orthorhombic Bi7Te (bismuth telluride) (space group Pnnm, No. 58) (wavelength: 633, thickness: 10) was studied in r2SCAN+rVV10, where its yellowness b* equals 1, its chroma C* equals 2, its share of sunlight that a flat surface absorbs equals 24 %, its transmittance of daylight through a film 10 nm thick equals 13 %, its width of the hyperbolic range of photon energy equals 0.00 eV and its contrast of the reflectance between polarisations at 633 nm equals 13 points.
cubic intermetallic MgCu2 (space group Fd-3m, No. 227) (wavelength: 800, thickness: 10) was studied in PBEsol, where its yellowness b* equals 9, its chroma C* equals 9, its share of sunlight that a flat surface absorbs equals 19 %, its transmittance of daylight through a film 10 nm thick equals 38 %, its width of the hyperbolic range of photon energy equals 0.00 eV and its contrast of the reflectance between polarisations at 800 nm equals 0 points.
rhombohedral niobium disulphide (space group R-3m, No. 166) (wavelength: 633, thickness: 10) was studied in r2SCAN, where its yellowness b* equals 25, its chroma C* equals 27, its share of sunlight that a flat surface absorbs equals 55 %, its transmittance of daylight through a film 10 nm thick equals 68 %, its width of the hyperbolic range of photon energy equals 0.31 eV and its contrast of the reflectance between polarisations at 633 nm equals 34 points.
monoclinic Cu3Ge18O32 (space group Pm, No. 6) (wavelength: 555, thickness: 200) was studied in r2SCAN, where its yellowness b* equals 5, its chroma C* equals 9, its share of sunlight that a flat surface absorbs equals 75 %, its transmittance of daylight through a film 200 nm thick equals 4 %, its width of the hyperbolic range of photon energy equals 0.10 eV and its contrast of the reflectance between polarisations at 555 nm equals 9 points.